Computed values

With PBEsol, we obtain for YGaO3 (R32) a D_calc of 5.723 g/cm³, an average nearest-neighbor distance ⟨dNN⟩ of 2.064 Å, a lattice parameter along the a axis of 5.396 Å, a c lattice constant of 14.27 Å and an average distance between Ga and its 6 nearest neighbours of 2.052 Å. With TPSS, we obtain for the (001) surface of FeSi-type OsSi (P213) (9.6 Å film) (remark: doubtful: it includes the strain energy of another functional's geometry) a specific surface energy of 2.90 J m-2. With r2SCAN, we obtain for VGe3 (No. 223) a density of electronic states g(E) within roughly 0.4 eV on either side of the Fermi level of 0.474 states/eV per atom, a spin polarization near EF of -14.07 % and a max. atomic spin moment ms of 1.685 μ_B. With PBEsol, we obtain for K2Na4MnCl8 (No. 139) a GH of 10.38 GPa, an isotropic Young's modulus in the Voigt–Reuss–Hill (VRH) scheme of 26.57 GPa, a highest Gamma-point phonon wavenumber of the calculated cell of 232.3 cm⁻¹, a max. atomic spin moment ms of 4.333 μ_B, a formation energy referenced to the Fm-3m phases of Na6MnCl8 and K6MnCl8 of 33.20 meV/atom and a Poisson's ratio (Voigt–Reuss–Hill average) of 0.280. With r2SCAN+D3(BJ), we obtain for an arsenic-for-sulfur substitution (next to 3 Sn) in TiSnS2Se2 (No. 156) (1 out of 8) a lattice parameter along the a axis of 3.619 Å, a c lattice constant of 12.13 Å, an average distance from the dopant site to its 3 nearest neighbors of 2.671 Å and a volume change per atom of 0.565 %. With rSCAN, we obtain for the (11-20) surface of GaAl4As3Sb2 (R3m) (8.3 Å film) an electron affinity (EA) of 4.16 eV. With PBE, we obtain for a neutral O interstitial in Mo3CrN4 (P-3m1) (32-atom cell, from the pure elements) (remark: doubtful) a formation energy E_f of 1.55 eV. With PBE, we obtain for a (0001) film of SiO2 (approximately 7 Å thick) an electron affinity (EA) of 4.81 eV.